Simulation summary

Calculations on the reaction O-H* + Cu(hfac)2 → O-Cu(hfac)* + Hhfac (Cu(hfac)2 = bis(hexafluoroacetylacetonato)copper) on methylated amorphous SiO2 (a model of SiOCH), with 2.8 Si-CH3 and 1.4 OH per nm² (2.90 nm² cell) with ωB97M-V//r2SCAN+rVV10 (remark: not checked against measurements; one patch of a glass that a learned potential made; the slab may have a lower form) yield a net reaction energy with reactants and products at infinite separation of 0.37 eV.
Calculations on the reaction C2H5O* → C2H5* + O* at a full inhibitor layer of ethanol (bound by EtOH → C2H5O* + ½ H2; 6.7 per nm²) on clean (100)-oriented TiN surface (1.78 nm² cell) with rev-vdW-DF2//r2SCAN+rVV10 (remark: r2SCAN+rVV10 missed its lab check on layers' densities and losses; the products may lie far above their lowest places) yield a reaction energy ΔE, products in the adsorbed state of 0.97 eV.
With transition-state theory on optB88-vdW//r2SCAN+rVV10, we obtain for the reaction MoCl5 → MoCl4* + Cl* at a full inhibitor layer of octylphosphonic acid (bound by OctPO3H2 → OctPO3H2*; 4.5 per nm²) on a-Al2O3 with an OH site density of 7.2 sites/nm² (1.11 nm² cell, gas at 10 Pa) (remark: not checked against measurements; from a constrained structure, not a true saddle; one patch of a glass that a learned potential made; the final products' energy is unknown; the reference layer relaxed to a lower form; the slab has a lower form; with estimated vibrations) a log10 of the net turnover frequency in s⁻¹ at 250 °C, neglecting competing reactions of -45.2, a log10 of the net turnover frequency in s⁻¹ at 400 °C, neglecting competing reactions of -35.6 and a log10 of the net turnover frequency in s⁻¹ at 550 °C, neglecting competing reactions of -29.6.
Calculations on the reaction Hf(NMe2)4 → HfC8H24N4(H)* (in which the surface's O-H bond parts, with what it took from the surface in brackets; Hf(NMe2)4 = tetrakis(dimethylamido)hafnium) at a full inhibitor layer of pinacolborane (bound by HBpin + H* → BC6H12O2* + H2; 3.3 per nm²), less one molecule per cell, on amorphous HfO2 with 6.7 OH per nm² (1.19 nm² cell) with HSE06-D3(BJ)//r2SCAN+rVV10 (remark: not checked against measurements; one patch of a glass that a learned potential made) yield an energy change of reaction from isolated reactants to adsorbed products of -0.33 eV.
With optB88-vdW//r2SCAN+rVV10, we obtain for the reaction ZrCp(NMe2)3 → C11H22N3Zr* + H* (by C-H scission; ZrCp(NMe2)3 = (cyclopentadienyl)tris(dimethylamido)zirconium) at a full inhibitor layer of butanethiol (bound by BuSH → C4H9S* + ½ H2; 6.1 per nm²) on bare W(110) surface (1.48 nm² cell) (remark: not checked against measurements; from a constrained structure, not a true saddle) a transition-state level, with the zero of energy at the separated reactants of 6.39 eV, a transition-state energy relative to the adsorbed state of 7.09 eV and a transition-state destabilization by the inhibitor (positive if raised), inhibited minus uninhibited surface at their respective best sites of 9.21 eV.
Calculations on the reaction [C2H4S2]H* + Ru(EtCp)2 → [C2H4S2]Ru(EtCp)* + EtCpH (Ru(EtCp)2 = bis(ethylcyclopentadienyl)ruthenium) at a full inhibitor layer of 1,2-ethanedithiol (bound by ethanedithiol → C2H5S2* + ½ H2; 6.1 per nm²) on bare Cu(111) surface (1.48 nm² cell, gas at 10 Pa) with transition-state theory on optB88-vdW//r2SCAN+rVV10 (remark: not checked against measurements; with estimated vibrations) yield a log10 of the net turnover frequency in s⁻¹ at 150 °C, neglecting competing reactions of -7.9, a log10 of the net turnover frequency in s⁻¹ at 250 °C, neglecting competing reactions of -6.5 and a log10 of the net turnover frequency in s⁻¹ at 350 °C, neglecting competing reactions of -5.5.
Calculations on the reaction Hf(NMe2)4 → C8H23HfN4* + H* (by C-H scission; Hf(NMe2)4 = tetrakis(dimethylamido)hafnium) at a full inhibitor layer of aniline (bound by aniline → C6H6N* + ½ H2; 3.3 per nm²), less one molecule per cell, on bare Ru(10-10) surface (0.92 nm² cell) with r2SCAN+rVV10 (remark: not checked against measurements; crowded by its periodic images; r2SCAN+rVV10's magnetism here may be an artefact) yield a transition-state energy relative to the adsorbed state of 0.58 eV.
With HSE06-D3(BJ)//r2SCAN+rVV10, we obtain for the reaction Ru(tmm)(CO)3 → Ru(tmm)(CO)2* + CO (Ru(tmm)(CO)3 = tricarbonyl(trimethylenemethane)ruthenium) at a full inhibitor layer of (dimethylamino)trimethylsilane (bound by SiMe3(NMe2) + H* → SiC3H9* + C2H7N; 2.7 per nm²) on amorphous MoO3 with 4.1 OH per nm² (a model of molybdenum's native oxide) (1.46 nm² cell) (remark: not checked against measurements; one patch of a glass that a learned potential made) a transition-state destabilization by the inhibitor (positive if raised), inhibited minus uninhibited surface at their respective best sites of 0.47 eV.
Calculations on bis(ethylcyclopentadienyl)ruthenium adsorbed on a full inhibitor layer of octylphosphonic acid (bound by OctPO3H2 + NH2* → PC8H18O3* + NH3; 4.3 per nm²), less one molecule per cell, on amorphous Si3N4 surface with 4.3 NH2 nm⁻² and 4.3 NH nm⁻² (1.16 nm² cell) with transition-state theory on optB88-vdW//r2SCAN+rVV10 (remark: not checked against measurements; one patch of a glass that a learned potential made; the reference layer relaxed to a lower form; the slab has a lower form; with estimated vibrations) yield a log10 of the rate constant for non-dissociative desorption in s⁻¹ at 150 °C of 9.4, a log10 of the rate constant for non-dissociative desorption in s⁻¹ at 250 °C of 11.1 and a log10 of the rate constant for non-dissociative desorption in s⁻¹ at 350 °C of 12.2.
Calculations on tricarbonyl(trimethylenemethane)ruthenium adsorbed on a full inhibitor layer of butanethiol (bound by BuSH + NH2* → C4H9S* + NH3; 3.4 per nm²) on dimerized Si(100)-(2×1) slab bearing one NH2 per dimer along one side of the row and one H per dimer along the other (1.18 nm² cell) with optB88-vdW//r2SCAN+rVV10 (remark: not checked against measurements) yield a molecular ΔE_ads (negative for binding) of -0.61 eV.